{"compound": "rhenium(0001) deposited on gallium oxide (100) (β-gallia structure)", "method": "r2SCAN+rVV10", "remark": "this method failed a lab check: a work of adhesion's change between two substrates", "interface separation energy [J/m²]": 1.10, "W_ad (capped at 2γ_metal) [J/m²]": 1.10, "Young's contact angle [°]": 131}
{"compound": "Fm-3m Au(111) on Pm-3m ScPt3(111)", "method": "r2SCAN+rVV10", "work of separation per unit area [J/m²]": 3.12, "shortest distance across the interface [Å]": 2.85, "CPD [eV]": 0.466}
{"compound": "1L-MoTeS/1L-MoSSe", "method": "HSE06 with r2SCAN's spin-orbit shift", "calculated band gap E_g of MoSSe [eV]": 1.94, "calculated band gap E_g of MoTeS [eV]": 1.49}
{"compound": "P-6m2 ZrTe(10-10) on F-43m ZnS(100)", "method": "r2SCAN+rVV10", "shortest distance across the interface [Å]": 2.98, "interface dipole (ID) [eV]": -0.648}
{"compound": "indium arsenide/AlAs1−xSbx (x = 0.875) heterostructure, (001) orientation, at the in-plane lattice constant of InAs", "method": "HSE06 with spin–orbit coupling", "conduction band step from InAs to AlAs0.125Sb0.875 [eV]": 1.35, "valence band step from AlAs0.125Sb0.875 to InAs [eV]": -0.157, "calculated band gap E_g of InAs [eV]": 0.300, "calculated band gap E_g of AlAs0.125Sb0.875 [eV]": 1.50}
{"compound": "monoclinic Pd5B2(201)/rhombohedral boron(10-11) interface", "method": "r2SCAN+rVV10", "shortest distance across the interface [Å]": 1.75}
{"compound": "MnP-type NiSi", "observed": "NiSi (Pnma): Young's modulus = 132 GPa (average in polycrystalline thin film)", "method": "r2SCAN", "G-modulus [GPa]": 92, "Young modulus [GPa]": 236}
{"compound": "hexagonal Hf5Ge3(10-10) deposited on rhombohedral lanthanum aluminate (10-14)", "method": "r2SCAN+rVV10 with HSE06 band edges", "remark": "this method failed a lab check: a barrier's change between two metals on one substrate", "n-SBH [eV]": 1.10, "p-SBH [eV]": 4.14}
{"compound": "cubic gold(111)/cubic yttrium oxide (110) interface", "method": "r2SCAN+rVV10", "shortest distance across the interface [Å]": 2.27, "interface dipole (ID) [eV]": 1.57}
{"compound": "cubic magnesium oxide (100)/orthorhombic PtGeSe(010) interface", "method": "r2SCAN+rVV10", "work of separation per unit area [J/m²]": 0.431, "shortest distance across the interface [Å]": 2.91, "interface dipole (ID) [eV]": -0.300}
{"compound": "PdHf3O8 (palladium hafnium oxide)", "space_group": "P1, #1", "method": "r2SCAN", "density ρ [g/cm^3]": 9.36, "E_compound − E_competing phases [meV/atom]": 62, "atomization energy per atom [eV/atom]": 6.73}
{"compound": "Hf2SnO6", "space_group": "P42/mnm", "method": "r2SCAN", "volume per atom [A^3/atom]": 12.4}